Calculated properties

| Compound | Symmetry | Theory | Resistivity at 300 K of a square wire 8 nm wide in r2SCAN [μΩ cm] |
|---|---|---|---|
| fluorite-type ScH2 | Fm-3m | r2SCAN | 24.0 |